Computed values

Si at the Σ13 (510) symmetric tilt grain boundary about [001] in fcc Cu, lowest-energy site, one solute atom per 0.98 nm²
functional: DFT (r2SCAN)
distance between the silicon solute and its closest copper neighbor: 2.28 angstrom
q_Bader of the Si solute: 0.19 e
Voronoi volume VV of solute Si: 11.4 Å3